At the EAM (force field) level, Cu₅PtNi₅W in Cm, #8 (remark: doubtful: it relaxed to a cell whose proportions differ from the given one's by over 8%) shows a polycrystalline shear wave velocity of 2.117 km/s and a θ_D^el of 312.3 K.

According to MACE-MPA-0 (machine-learned potential), Hg2Mg3STe2Se2 in Pm has a polycrystalline shear wave velocity of 1.719 km/s and a θ_D^el of 183.1 K.

At the MACE-MPA-0 (machine-learned potential) level, NbTa₅ in R3̄m, #166 shows a polycrystalline shear wave velocity of 2.126 km/s and a θ_D^el of 268.1 K.

According to SevenNet-l3i5 (machine-learned potential), RuNiCo₆Rh₄ in P1̄, #2 has a polycrystalline shear wave velocity of 2.793 km/s and a θ_D^el of 403.7 K.

At the PET-OMat-S (machine-learned potential) level, NpY₃Sb₄ in Pm3̄m, #221 shows a polycrystalline shear wave velocity of 2.138 km/s and a θ_D^el of 227.5 K.

At the PET-OMAD-S (machine-learned potential) level, Ba₄SeSTe₂ in Pmm2, #25 shows a polycrystalline shear wave velocity of 1.938 km/s and a θ_D^el of 191.6 K.

According to r2SCAN, Al₄NP₃ in R3m, #160 has a polycrystalline shear wave velocity of 4.389 km/s and a θ_D^el of 558.2 K.

According to MACE-MPA-0 (machine-learned potential), Ru₆TiHfC in F4̄3m, #216 has a polycrystalline shear wave velocity of 2.731 km/s and a θ_D^el of 379.5 K.

According to MACE-MPA-0 (machine-learned potential), Ag₂PtPdO₄ in P2/m, #10 has a polycrystalline shear wave velocity of 1.749 km/s and a θ_D^el of 242.6 K.

According to PBEsol, Tl₂PdBrCl₅ in I4mm, #107 has a polycrystalline shear wave velocity of 1.274 km/s and a θ_D^el of 144.0 K.

At the PET-MAD-S 1.6 (machine-learned potential) level, Sr4AsP3F4 in Cm shows a polycrystalline shear wave velocity of 2.518 km/s and a θ_D^el of 309.7 K.

At the PET-OMAD-S (machine-learned potential) level, In₂PtPd₃Ca₄ in P1, #1 shows a polycrystalline shear wave velocity of 1.953 km/s and a θ_D^el of 231.7 K.

At the PBEsol+D3 level, GaAl3SbPAs2 in Amm2 shows a polycrystalline shear wave velocity of 3.068 km/s and a θ_D^el of 355.9 K.

At the EAM (force field) level, PdNi₄Fe₃ in Cmmm, #65 shows a polycrystalline shear wave velocity of 2.339 km/s and a θ_D^el of 344.3 K.

At the MACE-MPA-0 (machine-learned potential) level, Nb₂Ti₂Pb₃BaO₁₂ in I4mm, #107 shows a polycrystalline shear wave velocity of 2.639 km/s and a θ_D^el of 365.2 K.

According to PBEsol, Bi₂GaAlO₈ in Immm, #71 has a polycrystalline shear wave velocity of 3.261 km/s and a θ_D^el of 479.4 K.

At the HISS level, Sc₄CSeS₂ in Cmmm, #65 shows a polycrystalline shear wave velocity of 4.545 km/s and a θ_D^el of 582.7 K.

At the r2SCAN level, Fe₅TaTi₄ in P4/mmm, #123 (remark: doubtful) shows a polycrystalline shear wave velocity of 3.128 km/s and a θ_D^el of 424.4 K.

At the PBEsol level, Ba₄TeSeH₄ in Cmmm, #65 shows a polycrystalline shear wave velocity of 1.853 km/s and a θ_D^el of 211.4 K.

At the r2SCAN level, PtNi₃Ta₈ in P422, #89 shows a polycrystalline shear wave velocity of 2.563 km/s and a θ_D^el of 338.7 K.

According to MACE-MPA-0 (machine-learned potential), Bi₄Sn₃CdCu₄ in P4̄3m, #215 has a polycrystalline shear wave velocity of 1.044 km/s and a θ_D^el of 121.1 K.

At the MACE-MPA-0 (machine-learned potential) level, Rb2SrZn2SeS3 in Cm shows a polycrystalline shear wave velocity of 1.912 km/s and a θ_D^el of 208.0 K.

According to PBEsol, Ga₄InP₂As₃ in I4̄m2, #119 has a polycrystalline shear wave velocity of 2.908 km/s and a θ_D^el of 339.8 K.

According to r2SCAN, Pt₄Ta₄Si₃Ge in Cm, #8 has a polycrystalline shear wave velocity of 2.415 km/s and a θ_D^el of 322.1 K.

According to MACE-MPA-0 (machine-learned potential), Bi₃Cs₃S₃TeSe₂ in Cm, #8 has a polycrystalline shear wave velocity of 1.674 km/s and a θ_D^el of 170.6 K.

According to HSE06, La2Pt8NiPd in P-6m2 has a polycrystalline shear wave velocity of 2.206 km/s and a θ_D^el of 280.2 K.

According to PET-OMat-S (machine-learned potential), Nb₄Ta₄Zr₃Hf in Cm, #8 has a polycrystalline shear wave velocity of 1.732 km/s and a θ_D^el of 216.1 K.

According to r2SCAN, TaNb2Mo9 in Immm has a polycrystalline shear wave velocity of 3.220 km/s and a θ_D^el of 424.4 K.

At the PBEsol level, Co₇Ti₅ in P3̄m1, #164 shows a polycrystalline shear wave velocity of 3.369 km/s and a θ_D^el of 487.2 K.

According to PET-OMat-S (machine-learned potential), ZnMgCd₆S₈ in Pm, #6 has a polycrystalline shear wave velocity of 2.112 km/s and a θ_D^el of 241.6 K.

According to HSE06, Zr6AlCrO2 in Amm2 has a polycrystalline shear wave velocity of 3.718 km/s and a θ_D^el of 480.3 K.

According to SevenNet-l3i5 (machine-learned potential), Mn₂PtNi₅La₄Si₈ in I4̄2m, #121 has a polycrystalline shear wave velocity of 2.462 km/s and a θ_D^el of 322.3 K.